DFT results

## amorphous In-Zn oxide (In:Zn = 1:5), O atom (neighbours Zn at 2.07 Å (which has 3 O), Zn at 2.11 Å (5 O), Zn at 2.11 Å (4 O), Zn at 2.14 Å (4 O), In at 2.24 Å (6 O); 2.58 Å from the defect) at an O vacancy (charge 0; the missing O was bonded to 4 Zn; nearest metals Zn at 1.7 Å, Zn at 1.7 Å, Zn at 1.8 Å, Zn at 2.4 Å and Zn at 3.2 Å)
LAK on r²SCAN geometries results
remark: such values missed their lab check; a learned potential made the glass
quadrupole coupling C_Q of ¹⁷O: -1.74 MHz
field-gradient asymmetry η: 0.70

## CH2OH* → CH2* + OH* on Ir(100)
harmonic transition-state theory on optB88-vdW//rev-vdW-DF2 results
remark: the same calculation in rev-vdW-DF2 missed its lab check on barriers
log10 of the forward rate constant in s⁻¹ (200 °C): 6.9
log10 of the forward rate constant in s⁻¹ (300 °C): 7.9
log10 of the forward rate constant in s⁻¹ (400 °C): 8.7
log10 of the backward rate constant in s⁻¹ (300 °C, per site at unit coverages): 2.3